Simulation summary

Q: What does r²SCAN with semicore states give for an In atom (bonded to 5 O at 2.06 to 2.21 Å) (the lower in coupling of 2 such) in amorphous In-Zn oxide (In:Zn = 1:1) (defect-free, quenched sample 2) (remark: such values missed their lab check, which had only other elements; a learned potential made the glass)?
A: The C_Q (e²qQ/h) of ¹¹⁵In is -242 MHz.

Task: estimate the DFT (r2SCAN) result for an In atom (bonded to 5 O; 2.65 Å from the defect) at interstitial H (charge -1; as a hydroxyl; nearest metals Ga at 2.4 Å, In at 2.7 Å, Ga at 2.7 Å, In at 2.9 Å and Ga at 3.2 Å) in amorphous InGaZnO4 generated with a cooling rate of 3 K/ps (remark: such values missed their lab check, which had only other elements; a learned potential made the glass; it may ionize in a larger cell; metals trap two of the electrons, and in HSE06 such forms are almost never as stable as charge +1).
Answer: C_Q (e²qQ/h) of ¹¹⁵In 182 MHz and EFG tensor asymmetry 0.78